First-principles data

When gaseous Hf(NMe2)(OH)3 (name: (dimethylamido)trihydroxohafnium) is calculated with ωB97M-V without VV10//ωB97X-D3(BJ), the permanent dipole moment (PDM) is 0.51 D.
When the reaction Hf(NMe2)4 → Hf(NMe2)3* + NMe2* (Hf(NMe2)4 = tetrakis(dimethylamido)hafnium) at a full inhibitor layer of butanal (bound by butanal → C4H7O* + ½ H2; 4.0 per nm²), less one molecule per cell, on clean tungsten (110) surface (in-plane cell area 1.48 nm², pressure of the gas 10 Pa) is calculated with transition-state theory on optB88-vdW//r2SCAN+rVV10 (remark: not checked against measurements; with estimated vibrations), the log10[k(250 °C)/s⁻¹] for the adsorbed precursor state reacting is 3.4.
We ran r2SCAN with HSE06 band edges on Y on Ga's site in zinc-blende GaAs (F-43m) (in the growth that favours it most, with chemical potentials relative to the elements of -3.64 eV for Y and -0.9 eV for Ga) (remark: not checked against measurements) and found that its ΔE_f(q = +2) with the Fermi energy at the VBM is 2.82 eV, its ΔE_f(q = 0) with the Fermi energy at the VBM is 2.39 eV and its formation energy for E_F in the middle of the band gap is 2.39 eV.
When heavily phosphorus-doped Si₃Ge (P-4m2, doping concentration 7.5 × 10²⁰ cm⁻³, 2.08% of the Si sublattice) (ordered alloy, periodic array of neutral dopants, site beside 4 Si, at the undoped r2SCAN lattice, a competing form, moved to the site beside 2 Si and 2 Ge, site symmetry mm2) is calculated with r²SCAN (remark: not checked against measurements), the total-energy difference from the preferred dopant configuration with site point group -42m is 0.020 eV, the ⟨d_NN⟩ around P is 2.380 angstrom, the shortest distance from P to an atom in its first coordination shell is 2.344 angstrom, the maximum P–ligand bond length is 2.417 angstrom and the off-site displacement of the phosphorus atom is 0.01 angstrom.
When a regular Al-O bond near the interface of Al2O3 on GaN(0001) (1.6 Å into the amorphous Al2O3 from interface 1, the Ga face, (0001), of GaN against Al2O3, total charge 0, reaction: among the atoms of Al-O + H2, a step that breaks Ga-O, O-Al and H-H and forms Ga-H and O-H) is calculated with r²SCAN (remark: one path at one site in one model; a more direct path may be much lower; not checked against measurements), the apparent reaction barrier measured from the isolated neutral site and gaseous H₂ is 1.73 eV.
We ran RPBE + Boltzmann transport on intermetallic MgAl₂ (I4₁/amd, no. 141) (remark: the same calculation in r2SCAN missed its lab check) and found that its ρ_ph along the a axis at 673 K is 15.1 μΩ-cm, its c-axis phonon-limited resistivity at 673 K is 17.2 μΩ-cm and its directionally averaged electron-phonon resistivity at 673 K is 15.7 μΩ-cm.
We ran r2SCAN-D4//ωB97X-D3(BJ) on electron ionization of gaseous SeBr with loss of a neutral bromine atom to leave Se⁺ + 2e⁻ (remark: not checked against measurements) and found that its 0 K thermochemical limit for the reaction is 12.28 eV.
We ran r2SCAN + T-matrix and Boltzmann transport on tantalum substituting for aluminum in alpha-Al₂O₃ (1×10²⁰ cm⁻³ of defects in the +2 charge state, neglecting phonon-carrier scattering) (remark: this method missed its lab check on dopants that give free carriers; the defect's scattering is probably a little low; may not be converged in the phonon mesh) and found that its phonon thermal conductivity normal to the c-axis at room temperature is 25.2 W/m·K and its phonon thermal conductivity parallel to the c-axis at room temperature is 26.0 W/m·K.